DFT results

Task: estimate the r2SCAN result for ScZr3N4 [Pm-3m] (remark: metallic, and in good metals electrons carry most of the heat).
Answer: electronic thermal conductivity by Wiedemann Franz at 300 K 58 W/(m K), bulk over shear modulus 1.49, longitudinal sound speed 8.57 km/s, transverse sound speed 5.10 km/s, mean sound speed 5.65 km/s, Debye temperature 737 K and minimum lattice thermal conductivity 2.0 W/(m K)

Task: estimate the r2SCAN+rVV10 result for AgBiSbS4 [Imma].
Answer: nearest neighbours (Ag–S) 2.50 Å, nearest neighbours (Sb–S) 2.62 Å and nearest neighbours (Bi–S) 2.80 Å

Q: What does r2SCAN+U shifted to the HSE06 gap give for Tl3Cd2MnF9 [P-3m1]?
A: The onset of direct absorption at 1 per μm is 3.98 eV, the calculated onset above band gap is 0.47 eV, the onset of direct absorption at 10 per μm is 5.69 eV, the direct absorption at 589 nm is 0.00 per μm and the efficiency of an ideal solar cell 0.5 μm thick by direct absorption is 0.1 %.

Q: What does r2SCAN give for MgHfRhIn [P4mm]?
A: The net spin moment (with spin-orbit coupling) is 0.16 μB per formula unit.